orthorhombic MoZrGe(100) surface in Pnma, d_slab = 10.5 Å; HSE06; work function: 2.9 eV
hexagonal PdZrAs in P63/mmc, Hf-on-Zr substitution (site 1 of 2), substituted fraction x = 1/16; r²SCAN+D3(BJ)-ATM; substitution energy: 0.5 eV
tetragonal ZnIrMg6 in I4/mmm; SCAN; density of states within about 0.4 eV of the Fermi level: 0.314 states/eV per atom
Sn3Si5 in P-4m2, Ga substituting for Sn (site 2 of 2), 1 in 12; optB88-vdW (remark: doubtful: it includes the strain energy of another functional's geometry); substitution energy: -0.1 eV
TlFeBr4 in Pnna, (001) surface, 15.2 Å film; PBEsol (remark: not the ground state); surface energy: 0.0 J/m²
orthorhombic NiPt5Ge4 in Amm2; r²SCAN+SOC; density of states within about 0.4 eV of the Fermi level: 0.405 states/eV per atom
AlB2-type ScB2 in P6/mmm, Sr substituting for Sc, 12.5% Sr; PBEsol; density of states within about 0.4 eV of the Fermi level: 0.314 states/eV per atom
hexagonal Rh6BaSi4 in P-6m2, Ge-on-Si substitution (9-fold site), substituted fraction x = 1/12; optB88-vdW; density of states within about 0.4 eV of the Fermi level: 0.388 states/eV per atom
tetragonal HfTe in P4/nmm, Mo-on-Hf substitution, substituted fraction x = 1/16; LDA; density of states within about 0.4 eV of the Fermi level: 0.582 states/eV per atom
orthorhombic ordered CdSe0.5Te0.5 in Pmm2, neutral vacant Te site (site 1 of 3), 24-atom host supercell, chemical potentials taken from the elemental phases; r²SCAN; defect formation energy: 2.8 eV
hexagonal GaFe6Mn in P-6m2, neutral Ga-on-Fe antisite (site 2 of 2), supercell size: 24 atoms; HSE06; density of states within about 0.4 eV of the Fermi level: 0.361 states/eV per atom; spin polarisation near the Fermi level: -44.54 %; net spin moment of the cell: 61.25 μB; largest spin moment on one atom: 4.011 μB
rhombohedral W3Te4(0001) surface in R-3, d_slab = 7.8 Å; r²SCAN; electron affinity: 4.5 eV
Li2Ba2SbBi in P-6m2; HSE06; calculated smallest direct gap: 1.307 eV; hole mass (harmonic mean over directions): 0.215 m_e
CaY2Ag6 in P6/mmm, (10-10) surface, 14.0 Å film; HSE06; density of states within about 0.2 eV of the Fermi level: 0.591 states/eV per atom
InAuMgCa, (110)-oriented film, around 12 Å in thickness, indices relative to the ordered structure's axes, outermost In exchanged for Cd; MS-B86bl (remark: doubtful); density of states within about 0.2 eV of the Fermi level: 0.572 states/eV per atom
tetragonal Ru3VSi2(110) surface in P4/mmm, d_slab = 4.1 Å; HSE06; net moment: 0.2 μB per atom